We ran scalar-relativistic MP2 on an isolated pair of neutral Fe and Nb atoms (lowest electronic state found, relative to the separate atoms) (remark: not checked against measurements; less sure, as one determinant describes the pair poorly; far from CCSD(T), as second order isn't enough) and found that its two-body interaction energy at 1.3 Å separation is 7.806 eV, its two-body interaction energy at 1.5 Å separation is -6.088 eV and its two-body interaction energy at 1.6 Å separation is -5.996 eV.

When an O atom (in OS; bonded to S) of reacted SOCl2 (split into OS (on Rh) and 2 × Cl (on Rh)) on adsorbate-free Rh(111) (adsorbed at a surface density of 1.01 × 10¹⁴ per cm²) is calculated with PBEsol ΔSCF on r²SCAN+rVV10 geometries (remark: not checked against measurements; other products may be lower), the BE(O 1s) + Φ(adsorbate-free surface) − BE(O 1s, O bonded to S in SOCl$_{2}$ gas) is -3.88 eV.

We ran r²SCAN+rVV10 on SiH(NMe2)3 adsorbed on bare TiN(100) (0.86 intact molecules per nm²) and found that its deformation energy of the surface is 0.58 eV, its adsorbate strain energy (distortion/interaction analysis) is 3.38 eV, its adsorbate-surface interaction energy E$_{int}$ at the adsorbed geometry is -5.33 eV and its nonlocal vdW term of the adsorption energy is -0.96 eV.

When off-center Cl on the Al site in hexagonal Al$_{3}$Ir (P6$_{3}$/mmc, #194) (4f Wyckoff site of Al) is calculated with LAK + defect scattering theory (remark: not checked against measurements; the lattice has imaginary phonons in one or more functionals; a host atom left its site as it relaxed; may depend on the cell's size), the direction-averaged residual resistivity per atomic percent in the dilute limit is 76.8 μΩ cm per at.%.

We ran DD-PBE0 on HSE06 geometries on interstitial cobalt in 4H-silicon carbide (P6$_{3}$mc, #186) (4H polytype, charge 0, spin 1/2, about Cs symmetry, nucleus: Si with 4 C at 1.87 to 1.99 Å and 1 Co at 2.22 Å, 2.22 Å from the atom with the most spin, mean of 2 alike) (remark: this charge is never the stable one; the isotropic part lacks core polarization) and found that its ²⁹Si a$_{iso}$ is 4.83 MHz and its axial spin-dipolar term b of the ²⁹Si A-tensor (A∥ = a$_{iso}$ + 2b) is -4.65 MHz.

When an O atom (bonded to 4 In; 3.44 Å from the defect) at an O vacancy holding one H (charge +1; as H on metal; the missing O was bonded to 3 In; nearest metals In at 1.8 Å, In at 2.1 Å, In at 3.5 Å, In at 3.6 Å and In at 3.6 Å) in amorphous In-Zn-O with In:Zn = 2:1 is calculated with LAK on r²SCAN geometries (remark: such values missed their lab check; a learned potential made the glass; includes a lasting rearrangement of the glass), the ¹⁷O C_Q is -2.22 MHz.

We ran PBEsol on polar orthorhombic (Pca21) Hf0.5Zr0.5O2 with Ga on 6.25% of the cation sites and compensating vacancies on 1.56% of the O sites (clamped to the polar phase's (111) plane at 0% biaxial strain, in its own lowest orientation, one quasi-random Hf15Zr15Ga2O63 cell) (remark: not checked against measurements) and found that its shortest pseudocubic lattice parameter is 5.022 Å, its intermediate pseudocubic lattice parameter is 5.048 Å and its longest pseudocubic axis is 5.237 Å.

When an O atom (bonded to 1 Si at 1.62 Å and 2 Hf at 2.20 to 2.22 Å; 2.5 Å from the defect's centre; 0.2 Å into the amorphous HfO2 from the interface) at an O vacancy with added F (charge -1; 1.6 Å into the amorphous HfO2 from the interface) in a stack of amorphous HfO2 on amorphous SiO2 is calculated with PBEsol ΔSCF on HSE06 geometries (remark: atoms' shifts narrowly missed their lab check; one small model of the interface; includes a wider rearrangement of the stack; atoms move off their sites), the O 1s CLS vs. mean BE inside defect-free a-HfO$_{2}$ is 0.29 eV, the initial-state part of ΔE$_{B}$(O 1s) w.r.t. the mean E$_{B}$ of interior sites in amorphous HfO$_{2}$ with the defect absent is -0.33 eV and the O 1s binding energy shift arising from final-state effects, relative to the average line inside the amorphous HfO$_{2}$ in the absence of the defect is 0.62 eV.